Simulation summary

| Compound | System | Method | Remark | Base-10 logarithm of the forward reaction rate constant in s⁻¹ at 200 °C | Base-10 logarithm of the forward reaction rate constant in s⁻¹ at 300 °C | Base-10 logarithm of the forward reaction rate constant in s⁻¹ at 400 °C |
|---|---|---|---|---|---|---|
| reaction Ru(PhEt)(chd)* → Ru(chd)* + PhEt* on Ru(10-15) | PhEt: ethylbenzene, chd: 1,3-cyclohexadiene | harmonic transition-state theory on RPBE//rev-vdW-DF2 | a bond is so stretched that an adsorbate may be little more than its pieces; the barrier may be too low, as DFT didn't follow the whole path | 12.1 | 12.3 | 12.4 |